Computed values

Compound & Case & Theory & Remark & Energy referenced to the wurtzite film [meV per formula unit] \\
\hline
layered hexagonal (held flat) GaN with Ca on 8.33% of the cation sites and Zr on 8.33% of the cation sites & clamped to the wurtzite phase's (0001) plane at 0% biaxial strain, one quasi-random Ga40Ca4Zr4N48 cell & r2SCAN+rVV10 & not checked against measurements & 435.0 \\
O-doped layered hexagonal Al$_{0.75}$Sc$_{0.25}$N, held flat, with O on 6.25% of anion sites and 2.08% of cation sites vacant for compensation & 0% biaxial strain relative to the wurtzite phase's (0001) plane, one Al$_{35}$Sc$_{12}$N$_{45}$O$_3$ SQS cell & DFT (r2SCAN) & not checked against measurements & 291.8 \\
GaN, layered hexagonal, buckling suppressed by constraint, cation-site dopants Zn (16.7%) and Hf (16.7%) & +2% biaxial strain relative to the wurtzite phase's (0001) plane, one Ga$_{32}$Zn$_8$Hf$_8$N$_{48}$ SQS cell & DFT (r2SCAN) & not checked against measurements & 288.6 \\
ZnO, layered hexagonal, buckling suppressed by constraint, Cd dopant on 8.33% of cation sites & +1% biaxial strain relative to the wurtzite phase's (0001) plane, one Zn$_{44}$Cd$_4$O$_{48}$ SQS cell & DFT (LDA) & not checked against measurements & 209.5 \\
O-doped layered hexagonal AlN, held flat, with O on 6.25% of anion sites and 2.08% of cation sites vacant for compensation & clamped to the wurtzite phase's (0001) plane at 0% biaxial strain, Al47N45O3 cell & DFT (r2SCAN) & not checked against measurements & 409.4 \\
AlN, layered hexagonal, buckling suppressed by constraint, cation-site dopants Mg (8.33%) and Hf (8.33%) & +3% biaxial strain relative to the wurtzite phase's (0001) plane, one Al$_{40}$Mg$_4$Hf$_4$N$_{48}$ SQS cell & DFT-PBEsol & not checked against measurements & 105.8 \\
AlN, layered hexagonal, buckling suppressed by constraint, cation-site dopants Mg (16.7%) and Hf (16.7%) & -3% biaxial strain relative to the wurtzite phase's (0001) plane, one Al$_{32}$Mg$_8$Hf$_8$N$_{48}$ SQS cell & DFT-PBEsol & not checked against measurements & 447.2 \\
layered hexagonal (held flat) AlN with Zr on 6.25% of the cation sites and compensating vacancies on 2.08% of the cation sites & clamped to the wurtzite phase's (0001) plane at +2% biaxial strain, one quasi-random Al44Zr3N48 cell & HSE06 on r2SCAN+rVV10 geometries & not checked against measurements & 196.7 \\
h-BN-like AlN with 6.25% Hf and 2.08% compensating vacancies on the cation sublattice, constrained to be planar & +1% biaxial strain relative to the wurtzite phase's (0001) plane, one Al$_{44}$Hf$_3$N$_{48}$ SQS cell & DFT (LDA) & not checked against measurements & 255.2 \\